First-principles data

| formula | space group | case | method | workfunction [eV] |
|---|---|---|---|---|
| monoclinic Fe2Ni3 (100) | C2/m | 10.7 Å thick film | PBEsol | 4.41 |
| trigonal C7Si (11-20) | P3m1 | 4.0 Å thick film | PBEsol | 5.21 |